CoNi3Sc6Zn2 in I4mm, #107, ε_biax = -0.8% in the (001) plane by r2SCAN meta-GGA -> DOS within ~0.4 eV of E_F 0.636 states/eV per atom, E_strained − E_unstrained 1.382 meV per atom, mean in-plane normal stress in the tension-positive convention -1.538 GPa
S2Se5TeZr4 in P3m1, #156 by r2SCAN meta-GGA -> DOS within ~0.4 eV of E_F 0.194 states/eV per atom
Ba3FeBi2O9 in P-3m1, at 6 GPa by r2SCAN meta-GGA -> DOS within ~0.4 eV of E_F 0.077 states/eV per atom, spin polarization near E_F -22.59 %, largest atomic spin magnetic moment 3.839 μB
Ba3PbSn2O9 in P-3m1 by DFT (PBEsol) -> DOS within ~0.4 eV of E_F 0.318 states/eV per atom, arithmetic mean of the Voigt and Reuss shear moduli 85.02 GPa, Young's modulus (Voigt–Reuss–Hill average) 211.4 GPa, elastic modulus C11 248.8 GPa, elastic modulus C12 79.29 GPa, elastic modulus C13 83.77 GPa
Al2B6Zr in R-3m, #166 by DFT-LDA -> DOS within ~0.4 eV of E_F 0.209 states/eV per atom, ZrB2–AlB2 mixing energy (P6/mmm endmembers as reference) 108.4 meV per atom
Sr4Au4BiSb3 in P-43m by r2SCAN meta-GGA -> DOS within ~0.4 eV of E_F 0.089 states/eV per atom, maximum zone-centre phonon frequency ω_max of the modelled cell 149.2 cm⁻¹, SrAuBi–SrAuSb mixing energy (F-43m endmembers as reference) 1.477 meV per atom
B6CuNi5 in Cm, #8 by r2SCAN meta-GGA -> DOS within ~0.4 eV of E_F 0.242 states/eV per atom
Ti3Mo2WB6 in C2 by LAK -> DOS within ~0.4 eV of E_F 0.208 states/eV per atom
Cu4GeSiTe6 in Cm, #8 by TASK -> DOS within ~0.4 eV of E_F 0.162 states/eV per atom
CaCo2Ge2 in Fmmm, #69 by HSE06 hybrid DFT -> DOS within ~0.4 eV of E_F 0.234 states/eV per atom
As3In7N3Sb in Imm2, #44, -0.8% [001] uniaxial strain by WC -> DOS within ~0.4 eV of E_F 0.154 states/eV per atom
TiMo3Si2 in Fmm2 by r2SCAN meta-GGA -> DOS within ~0.4 eV of E_F 0.762 states/eV per atom, maximum zone-centre phonon frequency ω_max of the modelled cell 467.7 cm⁻¹, Ti2Si–Mo2Si mixing energy (I4/mcm endmembers as reference) -36.05 meV per atom
ZrTi3N2 in Imma by optB86b-vdW -> DOS within ~0.4 eV of E_F 0.551 states/eV per atom
AgPd8 in I4/mmm, #139 by HSE12s -> DOS within ~0.4 eV of E_F 0.940 states/eV per atom
TaVCu6Zn4 in I4/mmm, +3.6% shear strain between [110] and [001] by r2SCAN meta-GGA -> DOS within ~0.4 eV of E_F 0.472 states/eV per atom, E_strained − E_unstrained 5.175 meV per atom, τ_shear 3.617 GPa
Lu3S4 in C2/m, #12 by WC -> DOS within ~0.4 eV of E_F 0.235 states/eV per atom
MgPt2Co in C2/m by r2SCAN meta-GGA -> DOS within ~0.4 eV of E_F 0.575 states/eV per atom, spin polarization near E_F -46.45 %, maximum zone-centre phonon frequency ω_max of the modelled cell 357.1 cm⁻¹, largest atomic spin magnetic moment 2.134 μB
NiSn4 in Fmmm, #69 by LDA+SOC -> DOS within ~0.4 eV of E_F 0.462 states/eV per atom
AgAuTa2Zr2 in P4mm, #99 by SOGGA11 -> DOS within ~0.4 eV of E_F 0.857 states/eV per atom, ZrTaAg–ZrTaAu mixing energy (P4/nmm endmembers as reference) 0.118 meV per atom
SrAgZnGa in Cm by DFT-LDA -> DOS within ~0.4 eV of E_F 0.490 states/eV per atom
AgCdPt3 in P2/m, #10 by WC -> DOS within ~0.4 eV of E_F 0.586 states/eV per atom
BiNb2V in P4/mmm, #123 by AM05 -> DOS within ~0.4 eV of E_F 0.784 states/eV per atom
As7NSi4 in R3, #146 by r2SCAN+rVV10 -> DOS within ~0.4 eV of E_F 0.158 states/eV per atom
AlN2Ti3 MAX phase by TM -> DOS within ~0.4 eV of E_F 0.457 states/eV per atom